Compound, Symmetry, System, Method, "n-type Seebeck coefficient S (10¹⁹ cm⁻³, 900 K, AMSET) [μV K⁻¹]", n-type PF_max at 900 K calculated with AMSET [μW/(cm K²)], "Peak n-type thermoelectric power factor S²σ at 900 K along the most favorable axis, from AMSET [μW/(cm K²)]", "Thermoelectric power factor (PF) anisotropy ratio, best/worst axis, with electron doping optimised for the best axis (AMSET, T = 900 K)", Maximum figure of merit zT under electron doping at 900 K using an assumed lattice thermal conductivity
Si2Te3, P1, "temperature: 900, bands: hse06, carriers: electrons, doping: 19", "AMSET without the carriers' screening of phonons (r2SCAN's bands fitted to HSE06's, with spin-orbit coupling)", -532, 3.3, 4.7, 2.3, 0.27
sulvanite-type copper tantalum telluride, -, "temperature: 900, bands: hse06, carriers: electrons, doping: 19", "AMSET without the carriers' screening of phonons (r2SCAN's bands fitted to HSE06's, with spin-orbit coupling)", -544, 41.5, 41.5, 1.0, 2.14